Simulation summary

gas-phase reaction ScCp2(SMe) → ScCp2 + SMe / ωB97M-V//PBE0-D3(BJ) (remark: not checked against measurements) / bond dissociation enthalpy at 298 K: 339.8 kJ mol⁻¹ / reaction free energy at 298 K and 1 bar: 285 kJ mol⁻¹ / reaction free energy at 500 K and 1 bar: 249 kJ mol⁻¹ / reaction free energy at 700 K and 1 bar: 212 kJ mol⁻¹
gas-phase reaction W(CO)4 → W(CO)3 + CO / ωB97M-V//PBE0-D3(BJ) (remark: this method missed its lab check) / bond dissociation enthalpy at 298 K: 175.7 kJ mol⁻¹ / reaction free energy at 298 K and 1 bar: 132 kJ mol⁻¹ / reaction free energy at 500 K and 1 bar: 101 kJ mol⁻¹ / reaction free energy at 700 K and 1 bar: 70 kJ mol⁻¹